Simulation summary

pristine Cu(111), reaction BuPO3H2 → C4H10O3P* + H* (by C-H scission; BuPO3H2 = butylphosphonic acid), 1.48 nm² of surface per supercell by r2SCAN+rVV10 (remark: not checked against measurements) => adsorbed-product state energy with respect to the isolated reactants (with annealing of the surface) -0.74 eV
H-transfer step from adsorbed SiHBr to the W(110) surface, SiHBr* → SiBr* + H* by rev-vdW-DF2 (remark: not checked against measurements) => energy of reaction with all species adsorbed separately -0.50 eV